{"compound": "rhombohedral CuPd₃Se₆", "space_group": "R3, No. 146", "system": "Ni on the Pd site (Ni_Pd) (site 1 of 3), 1-in-12 replacement", "method": "r2SCAN+rVV10", "DOS within ~0.4 eV of EF [states/eV per atom]": 0.421}
{"compound": "tetragonal In₃Au₄Sb", "space_group": "I4/mmm, No. 139", "system": "neutral Au-on-Sb antisite defect (Au_Sb), 32 atoms/cell", "method": "HSE06", "remark": "doubtful", "DOS within ~0.4 eV of EF [states/eV per atom]": 0.329}
{"compound": "trigonal ZrHfCS", "space_group": "P3̄m1, No. 164", "system": "neutral C vacancy (V_C) (next to 6 Hf), 32 atoms/cell", "method": "HSE06", "DOS within ~0.4 eV of EF [states/eV per atom]": 0.265}
{"compound": "Nb2CN", "space_group": "Cmc21", "system": "S substituting for N, 1 in 8", "method": "r2SCAN+SOC", "DOS within ~0.4 eV of EF [states/eV per atom]": 0.480}
{"compound": "hexagonal CuLuSi", "space_group": "P6₃/mmc, No. 194", "system": "Ca on the Lu site (Ca_Lu), 1-in-8 replacement", "method": "r2SCAN+SOC", "DOS within ~0.4 eV of EF [states/eV per atom]": 0.285}
{"compound": "tetragonal Rh₂Mg₂Si", "space_group": "P4/mbm, No. 127", "system": "neutral Rh vacancy (V_Rh), 40 atoms/cell", "method": "PBEsol", "DOS within ~0.4 eV of EF [states/eV per atom]": 0.392}
{"compound": "trigonal In₃Ag₈Au", "space_group": "P3m1, No. 156", "method": "r2SCAN+rVV10", "remark": "doubtful", "DOS within ~0.4 eV of EF [states/eV per atom]": 0.234}
{"compound": "orthorhombic Fe₄ULiP₄", "space_group": "Cmmm, No. 65", "method": "TM", "DOS within ~0.4 eV of EF [states/eV per atom]": 0.753}